Computed values

AlH2(CH2CHCH2)* → AlH(CH2CHCH2)* + H* on Al/Ir-terminated IrAl(110); harmonic transition-state theory on optB88-vdW//rev-vdW-DF2 (remark: the same calculation in rev-vdW-DF2 missed its lab check on barriers; a bond is so stretched that an adsorbate may be little more than its pieces); log10(k_1/s⁻¹), forward step, T = 200 °C: 12.1; log10(k_1/s⁻¹), forward step, T = 300 °C: 12.3; log10(k_1/s⁻¹), forward step, T = 400 °C: 12.4
neon–zirconium neutral-atom pair in isolation, for the lowest-energy unrestricted determinant found; scalar-relativistic ωB97M-V (remark: unlike r2SCAN's); twice the total spin projection (2S_z) at 2 Å: 2; twice the total spin projection (2S_z) at 2.2 Å: 2; twice the total spin projection (2S_z) at 2.4 Å: 2; twice the total spin projection (2S_z) at 2.6 Å: 2; twice the total spin projection (2S_z) at 2.8 Å: 2
elementary step CH3CH(CH3)O* + * → CH3C(CH3)O* + H* on Ir(111); rev-vdW-DF2; C–H distance in the transition state, breaking bond: 1.54 Å; ν‡ (magnitude of the imaginary frequency, fixed slab): 525 cm-1; transition-state net Bader charge of the adsorbate: -0.19 e; ΔZPE‡ (forward): -0.19 eV
HCl_ads → Cl_ads + H_ads on Mo3Si(110), Si-terminated; harmonic transition-state theory on rev-vdW-DF2 (remark: this method missed its lab check on barriers; the saddle is mainly another motion than the bond's breaking); log10(k_1/s⁻¹), forward step, T = 200 °C: 12.7; log10(k_1/s⁻¹), forward step, T = 300 °C: 12.8; log10(k_1/s⁻¹), forward step, T = 400 °C: 12.8; base-10 logarithm of the per-site reverse rate constant in s⁻¹ at 300 °C and unit coverages: 6.5; log10 γ at 300 °C, γ = reaction probability per gas-surface collision: -0.1
RhCl(PF3)2* dissociation to Rh(PF3)2* + Cl* on Cl/Rh(111) with an initial coverage of 6.4 Cl atoms/nm², lateral cell area: 1.57 nm²; harmonic transition-state theory on RPBE//rev-vdW-DF2 (remark: may be too fast, as any rise to the separated fragments isn't counted; the reactant is unbound in this method, so this means little); log10(k_1/s⁻¹), forward step, T = 200 °C: 8.5; log10(k_1/s⁻¹), forward step, T = 300 °C: 9.2; log10(k_1/s⁻¹), forward step, T = 400 °C: 9.8
free-standing Al2O3(001) (θ parent phase, C2/m, thickness of 6 cation layers), indexed with a = 11.8 Å, b = 2.9 Å, c = 5.6 Å, no adsorbates; PBEsol on r2SCAN+rVV10 geometries (remark: not checked against measurements; it may have no barrier to the lower form; only metastable); surface formation energy (mean of both faces): 2.35 J/m2; energy relative to the bulk α (corundum, R-3c) phase: 512.9 meV per cation; absolute value of the vacuum-level discontinuity across the film: 0.00 eV
6-cation-layer unsupported (101) slab of polar Pmn2_1 HfO2, planes indexed in a 3.4 Å × 5.1 Å × 3.8 Å cell, F⁻ adsorbates (positive face) and O-site F (negative face), each at a coverage of 1 per 26 Å² cell; PBEsol on r2SCAN+rVV10 geometries (remark: not checked against measurements); bulk energy of the parent phase with respect to monoclinic P21/c bulk: 115.1 meV per cation
amorphous InGaZnO4 quenched at 3 K/ps, Zn atom (bonded to 4 O; 3.35 Å from the defect) at interstitial H (charge -1; as a hydroxyl; nearest metals Ga at 2.4 Å, Zn at 2.5 Å, Zn at 2.6 Å, In at 2.7 Å and In at 2.8 Å); HSE06 on r2SCAN geometries (remark: such values missed their lab check; a learned potential made the glass; metals trap two of the electrons, and in HSE06 such forms are almost never as stable as charge +1; includes a lasting rearrangement of the glass); C_Q(⁶⁷Zn): 26.8 MHz
amorphous Si3N4 with 4.3 NH2 and 4.3 NH per nm², reaction N-H* + SiH2I2 → N-SiH2I* + HI, 1.16 nm² cell; r2SCAN+rVV10 (remark: this method missed its lab check on barriers; its edge-sharing tetrahedra may be unusually reactive; one patch of a glass that a learned potential made; the slab has a lower form); ΔE_TS (vs. separated reactants): -0.60 eV
P42/nmc Hf0.5Zr0.5O2 containing 1.56% uncompensated V_O per O site, on a (001) polar-phase template at -2% epitaxial strain, in its own energetically favored orientation, one Hf16Zr16O63 quasirandom configuration; r²SCAN (remark: not checked against measurements); shortest pseudocubic lattice parameter: 4.951 Å; intermediate pseudocubic lattice parameter: 5.158 Å; largest pseudocubic lattice parameter: 5.226 Å
ScOs2 in P6_3/mmc, Fuchs–Sondheimer p = 0, no grain-boundary scattering, averaged over orientations; PBEsol + a Boltzmann size-effect model (remark: not checked against measurements; its bulk resistivity comes from a calculation that missed its lab check; the mean free path is too short for Boltzmann transport to be reliable); line resistivity at 295 K (5 nm CD, aspect ratio 1): 95.2 micro-ohm cm; line resistivity at 295 K (10 nm CD, aspect ratio 1): 81.3 micro-ohm cm; line resistivity at 295 K (20 nm CD, aspect ratio 1): 74.8 micro-ohm cm; line resistivity at 295 K (50 nm CD, aspect ratio 1): 71.1 micro-ohm cm
α-cristobalite SiO2(101) slab carrying 4.9 NH2 per nm² of surface, C atom (in C9H24HfN3; bonded to 3 H and C; one of 3 alike) of the adsorbed product of the step N-H* + Hf(NEtMe)4 → N-Hf(NEtMe)3* + HNEtMe, coverage 0.61 × 10¹⁴ cm⁻²; r2SCAN ΔSCF on r2SCAN+rVV10 geometries (remark: its lab check passed, but had no case like this; one of several forms of this termination; the surface is metastable, as it has a lower form; the product may have lower forms); C 1s binding energy (referenced to the vacuum level of the adsorbate-free surface, calibrated to one measured line): 289.00 eV